We ran rev-vdW-DF2 on the reaction Ir(acac)3* + O* → Ir(acac)2* + CH3C(O)2CHC(CH3)O* on Ir(100) (acac: acetylacetonate) (remark: this method missed its lab check; the saddle is only one stage's, and another may be higher; DFT didn't follow the whole path) and found that its activation energy relative to the separately adsorbed reactants is 1.53 eV.